{"compound": "LaNbPO", "space_group": "P4/nmm", "system": "substitutional S impurity at the O site (S_O), 1 out of 8", "method": "mBEEF", "density of states within about 0.4 eV of the Fermi energy [states/eV per atom]": 0.354}
{"compound": "SnPt3S5Te3", "space_group": "P1", "method": "r2SCAN+D3(BJ)", "density of states within about 0.4 eV of the Fermi energy [states/eV per atom]": 0.199}
{"compound": "Ta3V8Au", "space_group": "P3m1", "method": "HSE", "density of states within about 0.4 eV of the Fermi energy [states/eV per atom]": 0.669, "polycrystalline shear modulus in the Voigt-Reuss-Hill approximation [GPa]": 69.14, "polycrystalline Young's modulus (Hill) [GPa]": 186.8, "elastic stiffness constant C11 [GPa]": 306.5, "elastic stiffness constant C12 [GPa]": 169.8, "elastic stiffness constant C13 [GPa]": 151.9}
{"compound": "NiCu11Sn4", "space_group": "Pmm2", "system": "neutral Sn on the Cu site (Sn_Cu) (site 1 of 6), supercell of 32 atoms", "method": "GGA-PBEsol", "density of states within about 0.4 eV of the Fermi energy [states/eV per atom]": 0.282}
{"compound": "Y5Ir2Ga", "space_group": "Fmmm", "system": "substitutional La impurity at the Y site (La_Y) (3-fold site), 1 out of 20", "method": "r2SCAN+SOC", "density of states within about 0.4 eV of the Fermi energy [states/eV per atom]": 0.860}
{"compound": "Ti2Ni9Sb", "space_group": "P4/mmm", "system": "Pb substituting for Sb, 1 in 4", "method": "r2SCAN+SOC", "density of states within about 0.4 eV of the Fermi energy [states/eV per atom]": 0.456}
{"compound": "Fe6Ga2B", "space_group": "P31m", "method": "r2SCAN+rVV10", "density of states within about 0.4 eV of the Fermi energy [states/eV per atom]": 0.491, "spin polarization near the Fermi level [%]": -57.63, "largest atomic spin magnetic moment [μB]": 2.748}
{"compound": "Sr2Ag3ZnAl4", "space_group": "P-4m2", "method": "LDA", "density of states within about 0.4 eV of the Fermi energy [states/eV per atom]": 0.471}
{"compound": "Cs2MoBr6", "space_group": "Fm-3m", "system": "neutral Cs vacancy (V_Cs), supercell of 36 atoms", "method": "r2SCAN+D3(BJ)-ATM", "density of states within about 0.4 eV of the Fermi energy [states/eV per atom]": 0.363, "spin polarization near the Fermi level [%]": 99.46, "total spin moment m_s of the cell [μB]": 7, "largest atomic spin magnetic moment [μB]": 1.454}
{"compound": "BaAuAl6", "space_group": "P4/mmm", "method": "r2SCAN+SOC", "density of states within about 0.4 eV of the Fermi energy [states/eV per atom]": 0.240}
{"compound": "L10 PtMn", "system": "substitutional Si impurity at the Mn site (Si_Mn), 1 out of 16", "method": "GGA-PBEsol", "remark": "not the ground state", "density of states within about 0.4 eV of the Fermi energy [states/eV per atom]": 0.608, "spin polarization near the Fermi level [%]": -6.74, "total spin moment m_s of the cell [μB]": 63.98, "largest atomic spin magnetic moment [μB]": 3.845}
{"compound": "Ti8Ga4CN3", "space_group": "P-3m1", "method": "LDA", "density of states within about 0.4 eV of the Fermi energy [states/eV per atom]": 0.429}
{"compound": "Y2CoPtC", "space_group": "P4/mmm", "method": "r²SCAN", "density of states within about 0.4 eV of the Fermi energy [states/eV per atom]": 0.453}
{"compound": "YCu3Ga2", "space_group": "Cmmm", "system": "neutral Ga vacancy (V_Ga), supercell of 36 atoms", "method": "GGA-PBEsol", "density of states within about 0.4 eV of the Fermi energy [states/eV per atom]": 0.409}
{"compound": "IrGe4", "space_group": "P3121", "system": "As substituting for Ge (site 2 of 3), 1 in 24", "method": "LDA", "density of states within about 0.4 eV of the Fermi energy [states/eV per atom]": 0.220}
{"compound": "Ba3Al5", "space_group": "P6_3/mmc", "system": "neutral Ba vacancy (V_Ba) (14-fold site), supercell of 32 atoms", "method": "r²SCAN", "density of states within about 0.4 eV of the Fermi energy [states/eV per atom]": 0.472}
{"compound": "Sr2RhAgN", "space_group": "P4/mmm", "method": "GGA-PBEsol", "density of states within about 0.4 eV of the Fermi energy [states/eV per atom]": 0.391, "polycrystalline shear modulus in the Voigt-Reuss-Hill approximation [GPa]": 37.08, "polycrystalline Young's modulus (Hill) [GPa]": 94.81, "elastic stiffness constant C11 [GPa]": 113.3, "elastic stiffness constant C12 [GPa]": 21.12, "elastic stiffness constant C13 [GPa]": 36.07}
{"compound": "Ta5Nb2MoC8", "space_group": "C2/m", "system": "substitutional Zr impurity at the Nb site (Zr_Nb), 1 out of 4", "method": "r²SCAN", "density of states within about 0.4 eV of the Fermi energy [states/eV per atom]": 0.319}
{"compound": "Hf4ZrCu", "space_group": "P4/mmm", "system": "substitutional Ta impurity at the Zr site (Ta_Zr), 1 out of 4", "method": "SOGGA", "density of states within about 0.4 eV of the Fermi energy [states/eV per atom]": 1.065}
{"compound": "RuPtNi2Si8", "space_group": "P-1", "method": "HSE", "density of states within about 0.4 eV of the Fermi energy [states/eV per atom]": 0.185}
{"compound": "Sc2Te", "space_group": "I4/mmm", "system": "substitutional In impurity at the Sc site (In_Sc) (5-fold site), 1 out of 20", "method": "GGA-PBEsol", "density of states within about 0.4 eV of the Fermi energy [states/eV per atom]": 0.966}
{"compound": "LaSc3Al8", "space_group": "Cm", "method": "HISS", "density of states within about 0.4 eV of the Fermi energy [states/eV per atom]": 0.423}
{"compound": "ZnRu15Si16", "space_group": "Fm-3m", "method": "TM", "density of states within about 0.4 eV of the Fermi energy [states/eV per atom]": 0.217}
{"compound": "HfFe6Zn6", "space_group": "C2/m", "system": "neutral Fe vacancy (V_Fe) (site 2 of 2), supercell of 26 atoms", "method": "r2SCAN+rVV10", "density of states within about 0.4 eV of the Fermi energy [states/eV per atom]": 0.605, "spin polarization near the Fermi level [%]": -31.15, "total spin moment m_s of the cell [μB]": 25.82, "largest atomic spin magnetic moment [μB]": 2.774}
{"compound": "ScNi6P4", "space_group": "P-6m2", "system": "neutral Ni vacancy (V_Ni) (4-fold site), supercell of 33 atoms", "method": "HSE", "density of states within about 0.4 eV of the Fermi energy [states/eV per atom]": 0.325}
{"compound": "G-phase Ti6Co7Al16", "system": "substitutional W impurity at the Ti site (W_Ti), 1 out of 6", "method": "HSE", "density of states within about 0.4 eV of the Fermi energy [states/eV per atom]": 0.361}
{"compound": "RhPdCuIn", "space_group": "F-43m", "method": "N12", "density of states within about 0.4 eV of the Fermi energy [states/eV per atom]": 0.328}
{"compound": "Ba2Ag4Ga3Al", "space_group": "C222", "system": "substitutional Cd impurity at the Ag site (Cd_Ag) (site 1 of 3), 1 out of 12", "method": "r²SCAN", "density of states within about 0.4 eV of the Fermi energy [states/eV per atom]": 0.539}
{"compound": "TaNi2Al3", "space_group": "P4/mmm", "method": "HSE", "density of states within about 0.4 eV of the Fermi energy [states/eV per atom]": 0.276}
{"compound": "Sc2TiRh5B2", "space_group": "P4/mbm", "system": "Se substituting for B, 1 in 8", "method": "HISS", "density of states within about 0.4 eV of the Fermi energy [states/eV per atom]": 0.196}
{"compound": "NaCl-type InSe", "method": "SG4", "density of states within about 0.4 eV of the Fermi energy [states/eV per atom]": 0.435}
{"compound": "MgRhZn", "space_group": "I4mm", "system": "substitutional Cd impurity at the Mg site (Cd_Mg), 1 out of 9", "method": "LDA", "density of states within about 0.4 eV of the Fermi energy [states/eV per atom]": 0.301}